First-principles data

Task: estimate the WC result for Lu2HfO5 (C2/c, no. 15) (remark: doubtful: it includes the strain energy of another functional's geometry).
Answer: heat of formation -3.7 eV atom⁻¹

Task: estimate the PBEsol result for Cu3Ga2 (C2/m, no. 12).
Answer: heat of formation -0.1 eV atom⁻¹

Task: estimate the SevenNet-l3i5 (machine-learned potential) result for ZnGdPtGe2 (I-4m2, no. 119).
Answer: heat of formation -0.7 eV atom⁻¹

Task: estimate the MS0 result for NaAuF4 (I4/mcm, no. 140).
Answer: heat of formation -1.7 eV atom⁻¹